Compound	Symmetry	Case	Theory	Remark	Result
cubic Y2O3	Ia-3	Zn on Y's site, charge +1, spin 1, on the Y site with 6 O at a mean 2.28 Å, about C2 symmetry, nucleus: O with 1 Zn at 2.17 Å and 3 Y at 2.32 to 2.38 Å, 2.94 Å from the atom with the most spin, mean of 2 alike	r2SCAN on HSE06 geometries	a lower, rearranged state exists; in a test radical the isotropic part was over 25% off the all-electron value	isotropic ¹⁷O hyperfine constant A_iso -7.36 MHz; A_dip(¹⁷O) (A∥ = A_iso + 2A_dip) 4.29 MHz
cubic magnesia (MgO)	No. 225	Ti_Mg–Al_Mg complex, charge 0, spin 3/2, about C2v symmetry, nucleus: O with 1 Al at 1.91 Å, 4 Mg at 2.02 to 2.33 Å and 1 Ti at 2.23 Å, 2.23 Å from the atom with the most spin, mean of 2 alike	r2SCAN on HSE06 geometries	in a test radical the isotropic part was over 25% off the all-electron value	isotropic ¹⁷O hyperfine constant A_iso -9.38 MHz; A_dip(¹⁷O) (A∥ = A_iso + 2A_dip) 0.88 MHz
monoclinic hafnia	-	Y_Hf–La_Hf complex, charge -1, spin 1/2, about C1 symmetry, nucleus: O with 1 Hf at 2.06 Å, 1 O at 2.13 Å, 1 Y at 2.17 Å and 1 La at 2.30 Å, with the most spin	hybrid DFT (HSE06)	this charge is never the stable one	isotropic ¹⁷O hyperfine constant A_iso -53.5 MHz; A_dip(¹⁷O) (A∥ = A_iso + 2A_dip) -89.2 MHz; ¹⁷O quadrupole coupling constant -9.72 MHz; asymmetry of the EFG tensor 0.23; site spin magnetisation (Voronoi-cell integration) 0.544 electrons; s-orbital spin population in the atom's PAW sphere 0.010 electrons
alpha-Al2O3	R-3c	Y on Al's site next to Y on Al's site, charge +1, spin 1/2, about C1 symmetry, nucleus: O with 3 Al at 1.88 to 2.01 Å and 1 Y at 2.51 Å, with the most spin	hybrid DFT (HSE06)	-	isotropic ¹⁷O hyperfine constant A_iso -48.2 MHz; A_dip(¹⁷O) (A∥ = A_iso + 2A_dip) -96.5 MHz; ¹⁷O quadrupole coupling constant -9.95 MHz; asymmetry of the EFG tensor 0.30; site spin magnetisation (Voronoi-cell integration) 0.599 electrons; s-orbital spin population in the atom's PAW sphere 0.010 electrons